First-principles data

compound; symmetry; functional; density of states N(E) averaged over approximately EF ± 0.4 eV [states/eV per atom]
ThPt2; Fd-3m; r2SCAN; 0.689